DFT results

At the DFT (LDA) level, Mo1 O6 W1 (space group Pm) (remark: doubtful: it includes the strain energy of another functional's geometry) shows a ΔE relative to the P21/m ordered structure (0% unlike pairs) of -1.384 meV per atom.